Computed values

Calculations on the 30-degree Shockley partial in ZnTe (space group F-43m) (Burgers vector 1/6⟨112⟩, line along ⟨110⟩, glide plane (111), core structure: glide set, unreconstructed, dipole array with cores 20 Å apart) with r²SCAN (remark: the same calculation in HSE06 missed its lab check) yield a highest filled level above the bulk valence band (over both cores, with a bulk gap of 1.8 eV) of 0.58 eV and a lowest empty level above the bulk valence band (over both cores, with a bulk gap of 1.8 eV) of 1.64 eV.
With HSE06 on r2SCAN geometries, we obtain for the pure-edge Lomer dislocation with b = a/2⟨110⟩ in BN (space group F-43m) (dislocation with b = 1/2⟨110⟩ lying along ⟨110⟩ in the (001) slip plane, lowest-lying core structure located, periodic dipole model, 11 Å between cores) (remark: this method missed its lab check; the crystal between the cell's cores is strongly sheared) a highest filled level above the bulk valence band (over both cores, with a bulk gap of 5.79 eV) of 1.74 eV and a lowest empty level above the bulk valence band (over both cores, with a bulk gap of 5.79 eV) of 4.77 eV.
Calculations on the 90-degree Shockley partial in CdTe (space group F-43m) (Burgers vector 1/6⟨112⟩, line along ⟨110⟩, glide plane (111), core structure: glide set, unreconstructed, dipole array with cores 22 Å apart) with r²SCAN (remark: the same calculation in HSE06 missed its lab check; the cell has little or no gap, so it may not be converged; bands overlap or are partly filled) yield a highest filled level above the bulk valence band (over both cores, with a bulk gap of 1.17 eV) of 1.04 eV and a lowest empty level above the bulk valence band (over both cores, with a bulk gap of 1.17 eV) of 1.02 eV.
Calculations on the negative Frank partial dislocation in SiC (space group F-43m) (1/3⟨111⟩ partial dislocation, line along ⟨110⟩, fault in the (111) plane, core configuration of lowest energy found, periodic dipoles with 13 Å between cores) with r²SCAN (remark: the same calculation in HSE06 missed its lab check; the cell has little or no gap, so it may not be converged; bands overlap or are partly filled) yield a highest filled level above the bulk valence band (over both cores, with a bulk gap of 1.72 eV) of 1.76 eV and a lowest empty level above the bulk valence band (over both cores, with a bulk gap of 1.72 eV) of 1.76 eV.